Calculated properties

According to DFT-r2SCAN, an O atom (bonded to 3 Ga; 3.96 Å from the defect) at interstitial H (charge -1; as a hydroxyl; nearest metals Ga at 2.3 Å, Ga at 2.5 Å, Ga at 2.6 Å, Ga at 2.7 Å and Ga at 2.7 Å) in non-crystalline In-Ga oxide of metal composition In:Ga = 1:5 (remark: not checked against measurements; a learned potential made the glass; metals trap two of the electrons, and in HSE06 such forms are almost never as stable as charge +1; includes a lasting rearrangement of the glass; without the cell's charged background, about 0.2 eV higher per unit of positive charge; with the core hole its sign may differ) has an initial-state O 1s binding-energy shift (relative to its element's mean in the defect-free film) of -0.63 eV and an initial-state O 1s binding-energy shift (relative to the same atom without the defect) of -0.67 eV.

At the r²SCAN on HSE06 geometries level, the Al_Hf–V_O center in polar orthorhombic HfO2 in Pca2_1 (charge 0, spin 1/2, on the O site with 4 Hf at a mean 2.18 Å, about C1 symmetry, nucleus: Al with 6 O at 1.91 to 2.12 Å, part of the defect, 3.77 Å from the atom with the most spin) (remark: the electron may be partly the host's own) shows a quadrupole coupling eQVzz/h of ²⁷Al of -3.38 MHz and a net spin on the atom (in its Voronoi cell) of 0.002 electrons.

At the r²SCAN-D4/SMD//B3LYP-D4 with no outer waters level, the complexation of aqueous [WO(OH)3(H2O)2] by C2H4O2 to form [WO(C2H3O2)(OH)2(H2O)2] with loss of H2O (ligand, in any protonation state: acetate) (remark: not checked against measurements, and ωB97M-V/SMD's mean absolute error on binding constants is 9.3 log units) shows a log10 of the equilibrium constant at 25 °C of 3.4.

According to r²SCAN molecular dynamics, one impact of a neutral 25 eV Ar atom on Mo(110)-(2×1)-O, 0.5 ML O in threefold hollow sites (incident along the normal, on a line that passes 0.97 Å from Mo 0.1 Å below the top and 1.70 Å from Mo at the top, slab at 0 K) (remark: not checked against measurements; one trajectory, not a mean) has a kinetic energy of the reflected Ar of 7.45 eV, a share of its energy that the reflected Ar keeps of 29.8 %, an exit angle of the reflected Ar (from the normal) of 27 degrees and a scattering angle of the reflected Ar (from its incident direction) of 153 degrees.

At the B3LYP-D4/C-PCM level, the second transition state in the aqueous cleavage of the In-O bond of In(OH)2(H2O)-OIn(OH)2(H2O) (a cluster model of In2O3) by H2O2 (keeping its O-O bond) (3 further explicit waters, etchant at 1 mol/L, a path on which the metal first binds the new group; at this point: In-O breaks) shows a In-O distance (bond to the leaving group) of 2.924 Å and a magnitude of the imaginary frequency of 100 cm-1.

At the DFT-r2SCAN level, the Si_Hf–Si_Hf center in hafnon (HfSiO4) (q = -2) (remark: such values missed their lab check) shows an initial-state O 1s binding-energy shift from the perfect crystal (one atom 3.1 Å from the defect's centre) of -0.83 eV, an initial-state O 1s binding-energy shift from the perfect crystal (one atom 3.2 Å from the defect's centre) of 0.44 eV, an initial-state O 1s binding-energy shift from the perfect crystal (one atom 3.3 Å from the defect's centre) of -0.98 eV, an initial-state O 1s binding-energy shift from the perfect crystal (one atom 3.6 Å from the defect's centre, the lower in value of 2 sorts there) of -1.65 eV, an initial-state O 1s binding-energy shift from the perfect crystal (one atom 3.6 Å from the defect's centre, the higher in value of 2 sorts there) of 0.57 eV and an initial-state O 1s binding-energy shift from the perfect crystal (one atom 3.8 Å from the defect's centre, the lower in value of 2 sorts there) of -1.73 eV.

According to ωB97M-V/SMD//B3LYP-D4 with 12 explicit outer waters and a learned potential's vibrations, the aqueous conversion of [Y(C6H4O2)(OH)(H2O)5] (dodecahedral, singlet, ligand bound by 2 phenolic O) to [Y(C6H4O2)(OH)(H2O)5] (square antiprismatic, singlet, ligand bound by 2 phenolic O) (ligand, in any protonation state: catecholate) (remark: not checked against measurements; unsure by about 10 kJ/mol) has a standard Gibbs energy change at 25 °C of 8.0 kJ/mol.

At the DFT-HSE06 level, Mg on Al's site next to a vacancy of N in wurtzite AlN in P63mc (charge -1, spin 1/2, about Cs symmetry, nucleus: Al with 3 N at 1.90 Å, with the most spin) (remark: the isotropic part lacks core polarization) shows a principal ²⁷Al hyperfine value (smallest in size) of 386 MHz, a principal ²⁷Al hyperfine value (middle in size) of 387 MHz and a principal ²⁷Al hyperfine value (largest in size) of 467 MHz.

At the LAK with a full core hole on r²SCAN geometries level, an O atom (neighbours Zn at 1.89 Å (which has 3 O), Zn at 1.94 Å (4 O), Zn at 1.98 Å (4 O), Zn at 2.00 Å (4 O); 3.04 Å from the defect) at an O vacancy (charge +2; the missing O was bonded to 1 In and 3 Zn; nearest metals Zn at 2.4 Å, Zn at 2.5 Å, Zn at 2.7 Å, Zn at 3.1 Å and In at 3.1 Å) in non-crystalline In-Zn oxide of metal composition In:Zn = 1:5 (broadening of 1 eV, energy axis shifted so the ZnO peak matches experiment) (remark: not checked against measurements; a learned potential made the glass; includes a lasting rearrangement of the glass) shows a peak cross-section of the O K-edge absorption (1st of 2 peaks) of 0.64 Mb and a peak cross-section of the O K-edge absorption (2nd of 2 peaks) of 1.05 Mb.

According to HSE06 on r²SCAN geometries, an O atom (bonded to 3 Zn at 1.90 to 1.95 Å) in amorphous Ga-Zn oxide (Ga:Zn = 1:1) (defect-free, quenched sample 5) (remark: such values missed their lab check; a learned potential made the glass) has a quadrupole coupling C_Q of ¹⁷O of 2.69 MHz.

According to DFT-r2SCAN, polar o-phase ZrO2 (Pca2_1) doped with Sr on 3.12% of cation sites, with 1.56% of the O sites vacant for charge compensation and a further 3.12% vacant uncompensated (zero stress, single Zr31SrO61 SQS, single domain, axis 1 ∥ long axis, axis 3 ∥ P (fluorite reference)) (remark: not checked against measurements) has an elastic constant C11 of 326 GPa, an elastic constant C22 of 352 GPa, an elastic constant C33 of 348 GPa, an elastic constant C23 of 119 GPa, an elastic constant C13 of 103 GPa and an elastic constant C12 of 129 GPa.

At the transition-state theory on rev-vdW-DF2 level, a single Bi adatom on Ru(0001), with a full layer of H in fcc hollows (remark: the same calculation in r2SCAN+rVV10 missed its lab check on barriers; the prefactor is assumed, and may be tenfold off) shows a rate per path of hopping in the easiest direction (25 °C) of 0.0013 s⁻¹, a rate per path of hopping in the easiest direction (100 °C) of 2.3 s⁻¹, a rate per path of hopping in the easiest direction (250 °C) of 13000 s⁻¹ and a rate per path of hopping in the easiest direction (400 °C) of 1.6e+06 s⁻¹.